Formula & Symmetry & System & Functional & Remark & Result & experimental value \\
\hline
Be5Sc & P6/mmm & -0.5% biaxial strain in the (0001) plane & r²SCAN & - & a-axis lattice constant 4.514 Å; unit-cell edge length c 3.519 Å; calculated density 2.407 g/cc; average nearest-neighbor distance 2.259 Å; shortest Be–neighbor distance in the first coordination shell 2.189 Å; longest Be bond length in the first coordination shell 2.257 Å & unstrained Be5Sc (CaCu5 type, P6/mmm): a = 4.55, c = 3.5 Å; unstrained Be5Sc (P6/mmm): density = 2.381 g/cm³ (X-ray density) \\
hafnium tetrachloride & C2/c, #15 & - & r2SCAN+D3(BJ) & - & average ε_∞ 3.117; long-wavelength refractive index n_∞ averaged over polarisation directions 1.766 & - \\
SiO2 & P213 & -2.4% uniaxial strain along [110] & BKS (force field) & - & total energy per atom referenced to zero strain 2.001 meV/atom; σ (uniaxial, tension positive) -1.888 GPa & - \\
HgZnS2 & P63mc & at 1.5 GPa & HSE06@PBE & - & calculated VBM–CBM gap 1.41 eV & - \\
HZO & Pc, #7 & -1.5% (100) biaxial strain & GGA-PBE & - & total energy per atom referenced to zero strain 7.027 meV/atom; average in-plane stress (tensile positive) -6.130 GPa & - \\
rock-salt yttrium arsenide & Fm-3m, #225 & - & BLYP & - & bulk elastic modulus 70 GPa & - \\
AlB7N8 & Cmm2, #35 & under uniaxial strain of -1% in the [100] direction & GFN1-xTB (tight binding) & doubtful & electron effective mass m* 1.19 m_0 & - \\
Sc2MnFeO6 & R3, #146 & - & PET-OMat-S (machine-learned potential) & not the ground state & wavenumber of the lowest-lying optical phonon at the Brillouin zone centre (negative if imaginary) -520.8 cm⁻¹ & - \\
SnBiScSe4 & - & free-standing 2D crystal & LDA & doubtful & VBM depth below vacuum 6.13 eV & - \\
GeSi3O8 & Cmmm, #65 & +1.6% (001) biaxial strain & GGA-PBEsol & - & wavenumber of the lowest-lying optical phonon at the Brillouin zone centre (negative if imaginary) 206.9 cm⁻¹; average ε_∞ 3.695; long-wavelength refractive index n_∞ averaged over polarisation directions 1.922 & - \\
InAl5As6 & P3m1, #156 & - & CHGNet 0.3.0 (machine-learned potential) & - & average volume per atom 24.5 Å3/atom & - \\
tetragonal germania & - & - & GGA-PBE & - & energy relative to the C2/c phase -90.03 meV/atom & - \\
Ge3TiO8 & C2/m & - & SCAN & - & calculated VBM–CBM gap 2.22 eV & - \\
NbMo & Cmm2, #35 & -1.5% biaxial strain parallel to (001), zero out-of-plane strain & GGA-PBEsol & - & density of states within about 0.2 eV of the Fermi energy 0.604 states/eV per atom; total energy per atom referenced to zero strain 12.97 meV/atom; average in-plane stress (tensile positive) -8.247 GPa & - \\
Bi2Te3 & - & sheet, +2% biaxial strain in its plane & GGA-PBEsol & - & VBM depth below vacuum 5.50 eV & - \\
InAl5P2As4 & Pmm2 & +2.4% biaxial strain in the (010) plane & GGA-PBEsol & - & calculated min. direct gap 1.173 eV & - \\
TiCo2 & P63/mmc & - & rVV10 & - & calculated VBM–CBM gap 0.00 eV & - \\
cubic calcium hafnate & - & at 6 GPa & HSE06@PBE & - & calculated VBM–CBM gap 5.49 eV & - \\
ScPdSn & F-43m, #216 & - & LDA & - & calculated VBM–CBM gap 0.00 eV & - \\
Nb3CrN4 & C2/m, #12 & - & optB86b-vdW & not the ground state & net magnetization 0.30 μB/atom & - \\
InScN2 & P3m1, #156 & - & LDA & doubtful & harmonic average of the effective mass of holes over crystal directions 0.589 m_0 & - \\
Cu2MnInF7 & Imma & - & PBE+U & - & calculated E_CBM − E_VBM over the mesh k-points only (may exceed the true E_g, taken as 0 if below 0.1 eV) 0.29 eV & - \\
YGaN2 & R-3m, #166 & - & GGA-PBE & - & wavenumber of the lowest-lying optical phonon at the Brillouin zone centre (negative if imaginary) 85.12 cm⁻¹ & - \\
GeSiO4 & C2 & - & optB88-vdW & doubtful & harmonic average of the effective mass of holes over crystal directions 3.528 m_0 & - \\